Calculated properties

Compound, Space group, Method, Surface energy [J/m2]
(0001) Pt3B surface, P6_322, r²SCAN, 1.47